amorphous GaZnO_x (Ga/Zn = 2/1), O atom (bonded to 1 Ga and 2 Zn; 3.19 Å from the defect) at interstitial H (charge -1; as H on metal; nearest metals Zn at 1.7 Å, Zn at 1.7 Å, Ga at 2.5 Å, Ga at 3.1 Å and Ga at 3.3 Å)
functional: DFT-r2SCAN
remark: such values missed their lab check; a learned potential made the glass; usually not the lowest form at this charge; includes a lasting rearrangement of the glass
NQCC C_Q for ¹⁷O: 4.70 MHz
electric-field-gradient (EFG) asymmetry η: 0.80